First-principles data

With HSE06+BSE, we obtain for Sr<sub>2</sub>Si<sub>3</sub>GeO<sub>10</sub> in P-1 (with the lattice vectors of Ca<sub>2</sub>Si<sub>3</sub>GeO<sub>10</sub>) a binding energy of the lowest direct exciton of 0.963 eV and a refractive index at 589 nm with excitons of 1.863.